According to r²SCAN, AlN<sub>4</sub>Sc<sub>4</sub> (space group I4/m) has a cell volume per atom of 12.0 Å3/atom.
According to r2SCAN+U, AgGaO<sub>12</sub>Pb<sub>2</sub>W<sub>2</sub>Zn<sub>2</sub> (space group I4<sub>1</sub>/acd) has a formation energy of -1.79 eV atom⁻¹.
At the HSE06 level, Ir<sub>2</sub>S<sub>3</sub>Si<sub>3</sub> (space group R-3) shows a calculated band gap E<sub>g</sub> of 1.76 eV.
At the Boltzmann equation in PET-MAD, on a structure that the potential relaxed and DFT didn't level, Ag2CdSnTe4 (space group I-4) (temperature: 300) shows a wave-like tunneling fraction of κ<sub>L</sub> at room temperature from the Boltzmann transport equation with a machine learning potential of 7.41 %, a four-phonon scattering rate normalized to the total rate for heat-carrying phonons at room temperature (BTE with MLP force constants) of 29.3 %, a cutoff MFP giving half of the total lattice thermal conductivity at room temperature by the BTE with a machine-learned force field of 59.5 nm, a lattice contribution to the a-axis thermal conductivity at room temperature (MLFF + BTE) of 1.20 W/(m K), a MLIP-BTE κ<sub>l</sub> ∥ b at room temperature of 1.20 W/(m K) and a c-axis lattice thermal conductivity at room temperature from the Boltzmann transport equation with a machine-learned potential of 1.21 W/(m K).